According to N12, V2ZnO (Cmcm) (remark: doubtful: it includes the strain energy of another functional's geometry) has a formation energy of -0.94 eV per atom.
At the HSE06 hybrid DFT level, hexagonal intermetallic EuCuBi (P6₃/mmc, hexagonal) (remark: doubtful: it includes the strain energy of another functional's geometry) shows a formation energy of -0.67 eV per atom.